DFT results

crystal  system  method  remark  core-level Si 2p binding-energy shift (relative to the same atom without the defect) [eV]
nitrided SiO₂/4H-SiC (polar faces)  Si atom (bonded to 2 O at 1.57 to 1.61 Å, 1 H at 1.67 Å and 1 N at 1.68 Å; bonded to the added H; 1.5 Å into the amorphous SiO2 from the interface at the Si face (0001) of 4H-SiC) at an O vacancy with added H (charge +1; 0.8 Å into the amorphous SiO2 from the interface at the Si face (0001) of 4H-SiC) in a stack  r2SCAN ΔSCF on HSE06 geometries  atoms' shifts narrowly missed their lab check; one small model of the interface; a lower structure may be missing; the frozen core made Si's shifts 12% too large in test molecules  0.84